DFT results

Formula  Case  Method  Remark  Initial-state In 1s binding-energy shift (relative to its element's mean in the defect-free film) [eV]  Initial-state In 1s binding-energy shift (relative to the same atom without the defect) [eV]
amorphous InGaZnO4  In atom (bonded to 4 O and 1 H; to 5 O without the defect; 2.26 Å from the defect) at an O vacancy holding one H (charge -1; as H on metal; the missing O was bonded to 2 In, 1 Ga and 1 Zn; nearest metals Zn at 1.6 Å, Ga at 2.2 Å, In at 2.4 Å, Ga at 3.1 Å and In at 3.3 Å)  r²SCAN  not checked against measurements; a learned potential made the glass; metals trap two of the electrons, and in HSE06 such forms are almost never as stable as charge +1; without the cell's charged background, about 0.2 eV higher per unit of positive charge; with the core hole its sign may differ  0.46  0.87